According to transition-state theory on optB88-vdW//r2SCAN+rVV10, dicarbonyl(methylcyclopentadienyl)(nitrosyl)molybdenum adsorbed on a full inhibitor layer of bis(dimethylamino)dimethylsilane (bound by SiMe2(NMe2)2 + H* → SiC4H12N* + C2H7N; 2.1 per nm²) on a-SiO2 with a surface OH coverage of 4.1 per nm² (A = 1.45 nm², P = 10 Pa) (remark: not checked against measurements; one patch of a glass that a learned potential made; the slab has a lower form; with estimated vibrations) has a log10 θeq of the intact molecule at 250 °C, neglecting reactions of -5.1.

According to transition-state theory on r2SCAN+rVV10, bis(cyclopentadienyl)ruthenium adsorbed on TiN(111), with a full layer of NH in the places of the next N (0.93 nm² cell, gas at 10 Pa) (remark: not checked against measurements) has a log10 θeq of the intact molecule at 250 °C, neglecting reactions of -7.1.